Within WC, the (010) surface of WIrO4 (Cmmm) (10.1 Å film) is found to have a density of electronic states g(E) within roughly 0.2 eV on either side of the Fermi level of 0.417 states/eV per atom.
Within HSEsol, NaLi$_{2}$Sc$_{3}$N$_{3}$Cl$_{3}$(010) surface (Cm, monoclinic) (15.0 Å slab) is found to have a calculated minimum vertical band gap of 3.909 eV.